First-principles data

BEEF-vdW predicts that CaZn [No. 221] has a volume of 25.9 Å³/atom.
r²SCAN+D3(BJ)-ATM predicts that Ti4Ta4Se3S [No. 107] has a volume of 18.1 Å³/atom.
PET-OMat-S (machine-learned potential) gives ZrTi3Fe2Al6 [No. 160] a volume of 15.5 Å³/atom.
r²SCAN+D3(BJ) gives zirconium trisulfide [No. 11] a volume of 20.8 Å³/atom.